DFT (r2SCAN) predicts that the hexagonal stacking band of 4 layers on (111) in BeSe (space group F-43m) (both faces together) (remark: not checked against measurements) has a fault energy per unit area of 80.5 mJ/m² and an unrelaxed fault energy of 84.8 mJ/m².
RPBE on r2SCAN geometries predicts that the intrinsic superlattice stacking fault (S-ISF) on (111) in Ni3Ga (space group Pm-3m) (with a shift of 1/3[-1-12]) (remark: the same calculation in r2SCAN missed its lab check) has a fault energy per unit area of -24.1 mJ/m².